Computed values

Task: estimate the hybrid DFT (HSE06) result for Mn2Zr3Se8 (C2/m).
Answer: theoretical least direct gap 1.25 eV

Task: estimate the DFT (r2SCAN) result for CaPdO(AsO4) (P-1, no. 2).
Answer: net moment 0.00 μB per atom